DFT results

H$_{3}$PO$_{4}$-mediated Si–O bond scission in the SiO$_{2}$ model cluster SiF$_{3}$-OSiH$_{3}$ in water, no extra explicit H2O, [etchant] = 1 M, associative mechanism
functional: ωB97M-V/SMD//B3LYP-D4
remark: this method missed its lab check
electronic energy of the post-reaction complex with respect to the separated reactants: -7.0 kJ mol⁻¹

the aqueous oxidation of the In-N bond of InCl2(H2O)-NH2 (a cluster model of InN) by Br2, 3 further explicit waters, etchant at 1 mol/L, multistep oxidation
functional: ωB97M-V/SMD//B3LYP-D4
remark: this method missed its lab check; includes the metal's uptake of water; the metal may hold too few waters
electronic energy of the post-reaction complex with respect to the separated reactants: -97.2 kJ mol⁻¹

the aqueous cleavage of the B-O bond of B(OH)2-OSi(OH)3 (a cluster model of borosilicate glass) by HF, 6 further explicit waters, etchant at 1 mol/L, associative path
functional: ωB97M-V/SMD//B3LYP-D4
remark: this method missed its lab check
electronic energy of the post-reaction complex with respect to the separated reactants: -60.7 kJ mol⁻¹

zirconium silicate model compound SiF$_{3}$-OZr(OH)$_{3}$ undergoing H$_{3}$PO$_{4}$-facilitated Si–O hydrolysis in water, 3 additional explicit water molecules, 1 M etchant, associative mechanism
functional: ωB97M-V/SMD//B3LYP-D4
remark: this method missed its lab check; includes the metal's uptake of water; the metal may hold too few waters; forms with a further bridge, which can be much lower, were left out
electronic energy of the post-reaction complex with respect to the separated reactants: -128.6 kJ mol⁻¹

the aqueous cleavage of the Ge-Ge bond of GeH2(GeH3)-GeH3 (a cluster model of germanium) by HF2⁻, 4 further explicit waters, etchant at 1 mol/L, direct path with no adduct
functional: ωB97M-V/SMD//B3LYP-D4
remark: this method missed its lab check; a structure keeps a stray imaginary mode
electronic energy of the post-reaction complex with respect to the separated reactants: -13.8 kJ mol⁻¹

the aqueous cleavage of the Si-O bond of Si(OH)F2-OSiH3 (a cluster model of SiO2) by H3PO4 with H3O⁺, 3 further explicit waters, etchant at 1 mol/L, its parts already together, associative path
functional: ωB97M-V/SMD//B3LYP-D4
remark: this method missed its lab check
electronic energy of the post-reaction complex with respect to the separated reactants: -26.2 kJ mol⁻¹

water-induced Ge–Ge bond scission in the Ge(GeH$_{3}$)(OH)$_{2}$-GeH$_{3}$ cluster model of germanium in aqueous solution, pure water, 4 explicit water molecules added, via the associative pathway
functional: ωB97M-V/SMD//B3LYP-D4
remark: this method missed its lab check
electronic energy of the post-reaction complex with respect to the separated reactants: -44.8 kJ mol⁻¹

HF-mediated Si–Ge bond scission in the SiGe model cluster Si(OH)$_{3}$-Ge(SiH$_{3}$)$_{3}$ in water, 3 additional explicit water molecules, 1 M etchant, associative mechanism
functional: ωB97M-V/SMD//B3LYP-D4
remark: this method missed its lab check
electronic energy of the post-reaction complex with respect to the separated reactants: -142.9 kJ mol⁻¹

the aqueous cleavage of the Si-Sb bond of Si(OH)3-SbH2 (a cluster model of antimony-doped silicon) by OH⁻, 3 further explicit waters, etchant at 1 mol/L, associative path
functional: ωB97M-V/SMD//B3LYP-D4
remark: this method missed its lab check
electronic energy of the post-reaction complex with respect to the separated reactants: -155.1 kJ mol⁻¹

aqueous cleavage of the Si-O bond of Si(OH)3-OGe(OH)3 (a cluster model of SiGe's oxide) by HF with HCl, extra explicit H2O: 3, etchant: 1 mol/L, preassociated, mechanism: associative
functional: ωB97M-V/SMD//B3LYP-D4
remark: this method missed its lab check
electronic energy of the post-reaction complex with respect to the separated reactants: -88.6 kJ mol⁻¹

aqueous W-O scission with HF$_{2}$⁻ as the etching species (WO$_{2}$(OH)-OWO$_{2}$OH cluster for WO$_{3}$), 1 M etchant, 3 more waters treated explicitly, bond from the metal to the incoming group forms first
functional: ωB97M-V/SMD//B3LYP-D4
remark: this method missed its lab check; includes the metal's uptake of water; the metal may hold too few waters; forms with a further bridge, which can be much lower, were left out
electronic energy of the post-reaction complex with respect to the separated reactants: -171.8 kJ mol⁻¹

the aqueous cleavage of the Ge-Ge bond of Ge(OH)2F-GeH3 (a cluster model of germanium) by water, 3 further explicit waters, in pure water, associative path
functional: ωB97M-V/SMD//B3LYP-D4
remark: this method missed its lab check; a structure keeps a stray imaginary mode
electronic energy of the post-reaction complex with respect to the separated reactants: -15.5 kJ mol⁻¹